formula & symmetry & system & method & remark & result \\
\hline
HfSiO4 & I41/amd & Al on Si's site next to F on O's site, charge -1, spin 1/2, about Cs symmetry, nucleus: Hf with 7 O at 2.14 to 2.32 Å and 1 F at 2.23 Å, with the most spin & DD-PBE0 on HSE06 geometries & hardly checked against measurements for such a metal; this charge is never the stable one; the orbital term is left out, and may be large; the isotropic part lacks core polarization & A_iso(¹⁷⁷Hf) -148 MHz; ¹⁷⁷Hf dipolar HFC A_dip (A∥ = A_iso + 2A_dip) -20.4 MHz \\
hydroxylated monoclinic HfO2(001), with 7.6 bridging OH per nm² & - & N atom (in C8H24N4Ta; bonded to 2 C and Ta, and to Hf of the surface; one of 2 alike) of the adsorbed product of the step O-H* + Ta(NMe2)5 → O-Ta(NMe2)4* + HNMe2, coverage 0.95 per nm² & HSE06 ΔSCF on r2SCAN+rVV10 geometries & its lab check passed, but had no case like this; the product may have lower forms & N 1s binding energy (referenced to the vacuum level of the adsorbate-free surface, calibrated to one measured line) 402.90 eV \\
Mo(C6H6)⁻ formation through loss of neutral CO in DEA to gaseous Mo(C6H6)(CO) & - & - & CCSD(T)//ωB97X-D3(BJ) & not checked against measurements; some of this molecule's thresholds have a large triples correction & thermochemical threshold at 0 K 1.38 eV \\
bare Ag(111) & - & band of the rock of CH3 bonded to Si (mixed with the antisymmetric Si-C stretch of CH3 bonded to Si; the 3rd highest in wavenumber of 3 such; 2 modes per cell) at the reacting site after the step SiMe3(NMe2) → SiMe3* + NMe2*, 1.2 nm² cell & r2SCAN+rVV10 & not checked against measurements; the product may have lower forms & infrared intensity I⊥ (per cell, field perpendicular to the surface plane) 0.1 km/mol \\
subsurface Cl interstitial at the Si-terminated NbSi2(10-12) surface & - & Cl coverage of 1.0 atoms/nm², most favorable site at most 2.15 Å beneath the surface & rev-vdW-DF2 & a host atom moved far off its site; metastable, as a structure with a displaced host atom lies over 1 eV lower & greatest distance moved by a host atom 1.32 Å; host strain energy E_strain 4.95 eV \\
the reaction Al(CH3)2Br* → Al(CH3)2* + Br* on Al-terminated D023-ZrAl3(110) & - & - & RPBE//rev-vdW-DF2 & - & forward barrier Ea,fwd, referenced to the adsorbed reactant 0.03 eV; transition-state level on the energy profile, with the gas-phase reactant as zero -0.61 eV \\
(110) surface of NiF2 & - & reaction Ni* + PMe3(g) → Ni(PMe3)* at a top Ni atom (originally bonded to 5 F), 1.20 nm^2 surface supercell & rev-vdW-DF2//r2SCAN+rVV10 & not checked against measurements & ΔE of ligand uptake -2.17 eV \\
Pt atom occupying an Zr site in amorphous Ni50Zr50 & - & avg. over sites & RPBE on r2SCAN geometries & the same calculation in r2SCAN missed its lab check; a learned potential made the glass; only 1 site gave a value; sites were chosen for an easy hop of the host's atom & difference in vacancy-mediated diffusion activation energy from Zr self-diffusion, taken as barrier difference less vacancy binding energy 0.71 eV \\
saddle point for the gas-phase GaH2(CH3) + AlH3 → GaH3 + AlH2(CH3) ligand-exchange reaction & - & reaction path with spin multiplicity 1 & ωB97X-D3(BJ) & - & distance between the Ga and C atoms of the bond being broken 2.01 Å; Ga–C Mayer BO (bond being broken) 0.93; distance between the Al and H atoms of the bond being broken 2.43 Å; Al–H Mayer BO (bond being broken) 0.14; incipient Ga–H bond distance 1.60 Å; forming-bond Ga-H Mayer BO 0.81 \\
layered hexagonal (held flat) AlN with Zn on 8.33% of the cation sites and Hf on 8.33% of the cation sites & - & clamped to the wurtzite phase's (0001) plane at -2% biaxial strain, one quasi-random Al40Zn4Hf4N48 cell & r2SCAN & not checked against measurements & energy relative to the wz film 508.3 meV per formula unit \\
elementary step Mo(NH3)P(PF3)3* → MoP(PF3)3* + NH3* on the Mo/N termination of β-Mo2N(001) & - & - & RPBE//rev-vdW-DF2 & - & forward barrier Ea,fwd, referenced to the adsorbed reactant 0.18 eV \\
amorphous 3:1:1 indium-gallium-zinc oxide & - & O atom (bonded to 3 In and 1 Ga; 2.74 Å from the defect) at interstitial H (charge +1; as a hydroxyl; nearest metals In at 2.5 Å, Ga at 2.6 Å, In at 2.7 Å, In at 2.7 Å and In at 2.7 Å) & r2SCAN & such values missed their lab check; a learned potential made the glass & NQCC C_Q for ¹⁷O 2.33 MHz; EFG asymmetry parameter η 0.56 \\